According to DFT (r2SCAN), ZrAg4 (I4/m) has a volume per atom of 18 Å3/atom.

According to r²SCAN+D3(BJ)-ATM+SOC, VNb₂C₂ (C2/m) has a volume per atom of 12 Å3/atom.

At the HSE12s level, Ni₄FeHf (R3m) (remark: doubtful: the cell isn't fully relaxed) shows a volume per atom of 14 Å3/atom.

According to MACE-MPA-0 (machine-learned potential), Ba3In2Bi2Sb2 (Cm) has a volume per atom of 38 Å3/atom.

According to r²SCAN+D3(BJ), YB (Cmcm) has a volume per atom of 18 Å3/atom.

At the MACE-MPA-0 (machine-learned potential) level, TiVMo2N4 (P3m1) shows a volume per atom of 10 Å3/atom.

According to DFT (r2SCAN), Ru₃Ti₂Zr (P4/mmm) has a volume per atom of 15 Å3/atom.

According to PET-OMat-S (machine-learned potential), AgPdSc (I4mm) has a volume per atom of 18 Å3/atom.